DFT results

TaSi2 [I4/mmm] by GGA-PBEsol -> lowest zone-centre optic mode frequency (negative when imaginary) 269.6 cm^-1
marcasite-type FeSe2, biaxial ε∥ = -1%, (010) plane by SevenNet-l3i5 (machine-learned potential) -> lowest zone-centre optic mode frequency (negative when imaginary) 120.7 cm^-1